[r2SCAN+rVV10] C12H20Cl2N2OPt [P-1]: shortest N–H distance = 1.02 angstrom, shortest H–C distance = 1.08 angstrom, shortest C–O distance = 1.36 angstrom, closest C–C contact distance = 1.39 angstrom, shortest N–Pt distance = 2.06 angstrom, shortest Pt–Cl distance = 2.31 angstrom
[r2SCAN meta-GGA] Ag3ZnIn8 intermetallic [Pm-3m]: shortest Zn–In distance = 2.84 angstrom, shortest Ag–In distance = 2.87 angstrom
[r2SCAN meta-GGA] vanadium ruthenium germanide V2RuGe [Ama2]: closest V–V contact distance = 2.34 angstrom, shortest V–Ru distance = 2.36 angstrom, shortest Ru–Ge distance = 2.61 angstrom
[r2SCAN+U] rubidium plutonium niobium oxide RbPuNbO6 [C2]: shortest Pu–O distance = 1.80 angstrom, shortest Nb–O distance = 1.83 angstrom, shortest Rb–O distance = 2.90 angstrom
[r2SCAN meta-GGA] BaSr3Ca8 intermetallic [Cm]: closest Ca–Ca contact distance = 3.89 angstrom, shortest Sr–Ca distance = 3.96 angstrom, shortest Ba–Ca distance = 4.02 angstrom
[r2SCAN meta-GGA] titanium nickel phosphide Ti2Ni12P7 [P-6]: shortest Ni–P distance = 2.14 angstrom, shortest Ti–P distance = 2.69 angstrom
[r2SCAN meta-GGA] yttrium manganese platinum silicide Y2MnPt3Si4 [P-4m2]: shortest Pt–Si distance = 2.40 angstrom, shortest Mn–Si distance = 2.50 angstrom, shortest Y–Si distance = 3.09 angstrom
[r2SCAN+U] vanadium oxide V12O29 [P-1]: shortest V–O distance = 1.55 angstrom